Formula & Space group & Case & Method & V/N [A^3/atom] \\
\hline
Zr2NiAs2 & P6_3/mmc, #194 & - & HSE06 & 17 \\
YCuSe2 & C2/m, #12 & - & HSE12s & 24 \\
CdTiSeO6 & P-31c, #163 & - & r²SCAN & 12 \\
Cu2ZnCdGa2S6 & P1 & +2.4% biaxial strain in the (001) plane & GGA-PBEsol & 20 \\